DFT results

crystal	space group	system	lab value	functional	remark	result
Ga3NiCa2	P6_3/mmc	-	-	r2SCAN meta-GGA	-	spectral reflectance R(λ) at 450 nm 55 %; spectral reflectance R(λ) at 550 nm 53 %; spectral reflectance R(λ) at 633 nm 57 %; spectral reflectance R(λ) at 650 nm 57 %
BiSc3Sb2	Immm	Mössbauer hyperfine parameters of 121Sb	-	r2SCAN+rVV10	-	Sb isomer shift δ (vs. InSb) 1.33 mm/s; e²qQ for Sb -0.30 mm/s; principal component of the electric field gradient at the antimony site 0.69 ×10²¹ V/m²; quadrupole asymmetry parameter for antimony 0.02
Ru2FeAl	P4/mmm	-	-	r2SCAN meta-GGA	-	principal component of the electric field gradient at the ruthenium site 3.84 ×10²¹ V/m²; quadrupole asymmetry parameter for ruthenium 0.92; absolute value of the nuclear quadrupole coupling constant of ruthenium 42.8 MHz; position of the highest-frequency peak in the ruthenium NQR spectrum 11.5 MHz; principal component of the electric field gradient at the iron site 0.16 ×10²¹ V/m²; quadrupole asymmetry parameter for iron 0.00
Cs6H2Br3Cl	C2/m	-	-	r2SCAN+rVV10	-	conduction-band effective mass 0.80 mₑ
AuRb3O	P6_3/mmc	-	-	r2SCAN + SOC	-	spin-splitting energy ΔE (VB) 0.00 meV; linear spin-splitting coefficient for holes 0.00 eV Å; conduction-band spin splitting 0.00 meV; spin-splitting strength α in the conduction band 0.00 eV Å
RbTiVS4	Cm	-	-	r2SCAN meta-GGA	-	magnetic moment 0.00 μB per atom
In2Au2Ba7	Cmmm	-	-	r2SCAN meta-GGA	-	5p-projected electron count per Ba site in the occupied bands 6.0; occupied Ba 5p band center relative to the Fermi level -14.53 eV; 5d-projected electron count per Au site in the occupied bands 9.8; occupied Au 5d band center relative to the Fermi level -4.87 eV; 5s-projected electron count per In site in the occupied bands 1.6; occupied In 5s band center relative to the Fermi level -5.01 eV
Pt4Cu3Zn	I4/mmm	-	-	r2SCAN meta-GGA	-	imaginary dielectric function ε2 (interband only) at 0.5 eV 113; imaginary dielectric function ε2 (interband only) at 0.75 eV 50; imaginary dielectric function ε2 (interband only) at 1 eV 30; imaginary dielectric function ε2 (interband only) at 1.25 eV 26; imaginary dielectric function ε2 (interband only) at 1.5 eV 22; imaginary dielectric function ε2 (interband only) at 2 eV 14
Zn2AgPd	P2/m	-	-	r2SCAN meta-GGA	-	imaginary dielectric function ε2 (interband only) at 3 eV 6.4; imaginary dielectric function ε2 (interband only) at 5 eV 5.1
NiCo3V12	Pmmm	-	-	r2SCAN meta-GGA	-	vanadium 3d density of states at the Fermi energy per eV per vanadium atom 0.68; cobalt 3d density of states at the Fermi energy per eV per cobalt atom 0.59; nickel 3d density of states at the Fermi energy per eV per nickel atom 0.84
LaScTcO6	C2	-	-	HSE06 hybrid DFT	-	calculated Eg^dir 1.67 eV
Ca2Pt2In3Ga	Cm	-	-	r2SCAN meta-GGA	-	ρλ figure of merit along the worst transport axis 21.2 ×10⁻¹⁶ Ω m²
Sn6SiO8	P6_3mc	-	-	r2SCAN meta-GGA	-	dE_g/dP -89.2 meV/GPa; calculated volume deformation potential of the band gap aV 3.50 eV; calculated volume deformation potential of the minimum direct band gap 3.43 eV; inverse volume compressibility 39.3 GPa
Sc7AuS5	Cmcm	-	-	r2SCAN meta-GGA	-	mean Bader charge on gold atoms -2.51 e; mean Bader charge on scandium atoms 1.53 e; mean Bader charge on sulfur atoms -1.65 e
La4AsSe3	Pm-3m	-	-	r2SCAN+rVV10	-	minimum La–As interatomic distance 3.05 Å; minimum La–Se interatomic distance 3.05 Å
BiGa2S4	P4/nnc	-	-	r2SCAN meta-GGA	-	effective mass of conduction electrons within the a–b plane 3.6 mₑ; c-axis electron effective mass 2.3 mₑ
Fe2TaB4	Immm	-	-	r2SCAN meta-GGA	-	Fermi-level DOS including spin-orbit effects 0.31 per eV per atom; binding energy per atom relative to free atoms (SOC included) 6.37 eV atom⁻¹
Y2Rh2Sb	Immm	-	-	r2SCAN meta-GGA	-	4d-projected electron count per Y site in the occupied bands 2.0; occupied Y 4d band center relative to the Fermi level -2.51 eV; 4d-projected electron count per Rh site in the occupied bands 8.5; occupied Rh 4d band center relative to the Fermi level -2.40 eV; 5s-projected electron count per Sb site in the occupied bands 1.5; occupied Sb 5s band center relative to the Fermi level -10.39 eV
CuSeO4	P-1	-	CuSeO4 (Pnma): ordered moment = 0.9 μB (for Cu, 7.2 K)	r2SCAN+U	-	max. atomic-sphere spin moment ms 0.73 μ_B
Ni4La3Si2	C2/m	-	-	r2SCAN meta-GGA	metallic, and in good metals electrons carry most of the heat	bulk modulus divided by modulus of rigidity 3.02; longitudinal sound velocity vL 4.20 km/s; speed of sound (transverse waves) 2.01 km/s; vm 2.27 km/s; Debye temperature 250 K; minimal lattice thermal conductivity (k_min) 0.63 W/(m K)
Y4Te3S	Cmmm	-	-	r2SCAN+rVV10	-	4d-projected electron count per Y site in the occupied bands 2.2; 5s-projected electron count per Te site in the occupied bands 1.6; occupied Te 5s band center relative to the Fermi level -12.70 eV; 5p-projected electron count per Te site in the occupied bands 4.5; occupied Te 5p band center relative to the Fermi level -4.33 eV; 3p-projected electron count per S site in the occupied bands 4.5
In4ZnMg2Sr	R-3m	-	-	r2SCAN meta-GGA	-	plasma frequency 4.38 eV; rms electron group velocity at EF 7.70 ×10⁵ m/s; product of resistivity and mean free path 21.2 ×10⁻¹⁶ Ω m²; min. plasma freq. 3.34 eV; max. plasma freq. 4.82 eV; ρλ along the most favorable axis 18.2 ×10⁻¹⁶ Ω m²
Mn10CuN8	C2/m	-	-	r2SCAN meta-GGA	-	minimum Mn–N interatomic distance 1.92 Å; minimum Cu–N interatomic distance 1.96 Å
PdCaBaSi3	Fmmm	-	-	r2SCAN meta-GGA	-	imaginary dielectric function ε2 (interband only) at 0.5 eV 40; imaginary dielectric function ε2 (interband only) at 0.75 eV 26; imaginary dielectric function ε2 (interband only) at 1 eV 14; imaginary dielectric function ε2 (interband only) at 1.25 eV 11; imaginary dielectric function ε2 (interband only) at 1.5 eV 13; imaginary dielectric function ε2 (interband only) at 2 eV 8.7
TaCuTe2	P2_1/m	-	-	r2SCAN meta-GGA	-	mean imaginary dielectric constant ε₂ due to interband transitions at wavelengths of 800 to 2500 nm 8.6
AlCo4	I4/m	-	-	r2SCAN meta-GGA	-	shortest Co–Co distance 2.44 Å; minimum Co–Al interatomic distance 2.51 Å
PtPd4Sr2Sb3	P-4m2	-	-	r2SCAN meta-GGA	-	average Bader volume of Sr 18.9 Å3; average Bader volume of Pd 21.5 Å3; average Bader volume of Pt 24.1 Å3; average Bader volume of Sb 25.0 Å3
BiTm	Fm-3m	-	-	r2SCAN+rVV10	-	lightness (L*) 71; a* (CIELAB colour) 0.00; CIELAB b* (+ yellow, − blue) 0.00; CIELAB chroma 0.00
Ru2HfGa	P4/mmm	-	-	r2SCAN meta-GGA	-	ruthenium 4d density of states at the Fermi energy per eV per ruthenium atom 0.56; hafnium 5d density of states at the Fermi energy per eV per hafnium atom 0.28; gallium 4s density of states at the Fermi energy per eV per gallium atom 0.011; gallium 4p density of states at the Fermi energy per eV per gallium atom 0.20
AlGaAu2Sr	P4/nmm	-	-	r2SCAN meta-GGA	-	absorption cross section per particle volume (C_abs/V) for a small sphere immersed in water, 400 to 700 nm 24 μm²/μm³; absorption cross section per particle volume (C_abs/V) for a small sphere immersed in water, 700 to 1350 nm 3.6 μm²/μm³
Pd4ZrHf2Si4	Immm	-	-	r2SCAN meta-GGA	-	minimum Pd–Si interatomic distance 2.39 Å; minimum Zr–Si interatomic distance 2.80 Å; minimum Hf–Si interatomic distance 2.83 Å
Ba4ZrV3O12	C2	-	-	r2SCAN+U	-	hole mass along the b-axis 4.0 mₑ